Simulation summary

Crystal, Space group, System, Functional, Remark, ⁹¹Zr anisotropic hyperfine coupling constant b (A∥ = a + 2b) [MHz]
baddeleyite (ZrO₂), -, "complex formed by a calcium-for-zirconium substitution and a nitrogen-for-oxygen substitution (CaZr–NO), charge +2, spin 1/2, on the O site with 3 Zr at a mean 2.09 Å, about C1 symmetry, nucleus: Zr with 7 O at 2.03 to 2.27 Å and 1 N at 2.58 Å, 2.58 Å from the atom with the most spin", r2SCAN on HSE06 geometries, the isotropic part lacks core polarization; in a test radical the isotropic part was over 25% off the all-electron value, -1.26
HfZrO4, Pc, "W on Hf's site next to Y on Hf's site, polar orthorhombic phase, Hf and Zr in alternate (001) planes, charge 0, spin 1/2, about C1 symmetry, nucleus: Zr with 7 O at 2.03 to 2.27 Å, 3.49 Å from the atom with the most spin", r2SCAN on HSE06 geometries, hardly checked against measurements for such a metal; the isotropic part lacks core polarization; in a test radical the isotropic part was over 25% off the all-electron value, 0.33